Simulation summary

crystal & case & theory & remark & result \\
\hline
flake-C10 adsorbed on Rh(211) & flake-C10: two fused rings of six bare carbon atoms & r²SCAN+rVV10//rev-vdW-DF2 & the same calculation in rev-vdW-DF2 missed its lab check; the slab's lower magnetic state isn't used & formation energy ΔE$_f$ with respect to gaseous CH$_4$ and H$_2$ 17.55 eV \\
substitutional N at the O site in amorphous InGaZnO$_4$ & at an O site with original bond lengths of 1.89 and 1.89 Å (Ga–O) and 2.20 Å (In–O), E$_F$ at the CBM, relative to ½N$_2$ and ½O$_2$ & r²SCAN & a learned potential made the glass; not checked against measurements, and a related check on crystals missed; a single hole may be bound too weakly; one site in one model & energy required to form the defect in charge state 0 4.44 eV \\